Q: What does r2SCAN meta-GGA give for SnIn₅Zr₆ in Immm?
A: The mean atomic volume is 22 Å³ per atom.

Task: estimate the r2SCAN meta-GGA result for Pd3PtAl3Si in R3.
Answer: intraband plasma frequency 4.40 eV, root mean square (RMS) electron velocity on the Fermi surface 7.08 ×10⁵ m/s, figure of merit ρ_0λ 19.0 ×10⁻¹⁶ Ω m², smallest principal plasma frequency 4.26 eV, ω_p,max 4.66 eV and figure of merit ρλ along the optimal transport axis 16.8 ×10⁻¹⁶ Ω m²

Q: What does r2SCAN meta-GGA give for AlAu₅Cu in Cmcm?
A: The 3d orbital population per Cu atom (occupied states) is 9.8, the E_F-referenced center of mass of the occupied Cu 3d partial DOS is -2.15 eV, the 5d orbital population per Au atom (occupied states) is 9.7, the E_F-referenced center of mass of the occupied Au 5d partial DOS is -4.72 eV, the 3p orbital population per Al atom (occupied states) is 2.6 and the E_F-referenced center of mass of the occupied Al 3p partial DOS is -4.35 eV.

Task: estimate the r2SCAN meta-GGA result for Al₂IrNiMn₄ in P-4m2.
Answer: λ_dip (reflectance) 540 nm and dip reflectivity R_dip 44 %

Task: estimate the r2SCAN meta-GGA result for CaSi (calcium monosilicide) in P2₁2₁2₁.
Answer: a-axis electron effective mass 0.73 mₑ, electron effective mass m_e* along the b direction 0.89 mₑ and electron effective mass along c 1.3 mₑ

Q: What does r2SCAN meta-GGA give for Co₂₁Re₂B₆ in Fm-3m?
A: The total magnetic moment per atom is 0.8 μB/atom.

Q: What does r2SCAN meta-GGA give for AlFe₆V in P4/mmm?
A: The λ_dip (reflectance) is 620 nm and the dip reflectivity R_dip is 53 %.

Q: What does r2SCAN meta-GGA give for Au₄Cu in C2/m?
A: The electronic density of states at the Fermi level N(E_F) is 0.26 per eV per atom.

Q: What does r2SCAN+U give for LiMnAlO4 in Imma?
A: The valence-band separation E_v1 − E_v2 within the VBM spin channel is 0.01 eV.

Task: estimate the r2SCAN+rVV10 result for ScCs₅O₄ in Pmmn.
Answer: m_h* (∥ a) 1.9 mₑ, hole effective mass along the c axis 3.9 mₑ and b-axis hole mass m_h,b 9.3 mₑ

Task: estimate the r2SCAN meta-GGA result for Ta4Ru5Sn in P4/mmm.
Answer: volume dependence of the magnetic moment, ∂ln m/∂ln V 2.78 and bulk modulus B 240 GPa

Task: estimate the r2SCAN meta-GGA result for In₃Ag in Pm-3m.
Answer: principal EFG component V_zz at the Ag site -0.99 ×10²¹ V/m² and η_Q(Ag) 0.00